Task: estimate the HSE06, with a core hole and no reference result for Hf₂TiO₆ [P4₂/mnm].
Answer: site-averaged oxygen 1s XPS binding energy by the HSE06 core-hole method 526.70 eV

Task: estimate the HSE06, with a core hole and no reference result for pyrochlore Ho₂Sn₂O₇.
Answer: site-averaged oxygen 1s XPS binding energy by the HSE06 core-hole method 526.70 eV

Task: estimate the HSE06, with a core hole and no reference result for ThTiO₄ [I4₁/amd].
Answer: site-averaged oxygen 1s XPS binding energy by the HSE06 core-hole method 526.25 eV

Q: What does HSE06, with a core hole and no reference give for BiInO₂ [P6₃/mmc]?
A: The site-averaged oxygen 1s XPS binding energy by the HSE06 core-hole method is 529.11 eV.

Task: estimate the HSE06, with a core hole and no reference result for Sr3Al2O6 [R-3m] (element: O).
Answer: site-averaged oxygen 1s XPS binding energy by the HSE06 core-hole method 526.77 eV

Task: estimate the HSE06, with a core hole and no reference result for CuNbO3 [C2/m].
Answer: site-averaged oxygen 1s XPS binding energy by the HSE06 core-hole method 528.49 eV

Q: What does HSE06, with a core hole and no reference give for LN-type ZnSnO₃?
A: The site-averaged oxygen 1s XPS binding energy by the HSE06 core-hole method is 526.72 eV.

Task: estimate the HSE06, with a core hole and no reference result for pyrochlore La₂Ce₂O₇.
Answer: site-averaged oxygen 1s XPS binding energy by the HSE06 core-hole method 525.81 eV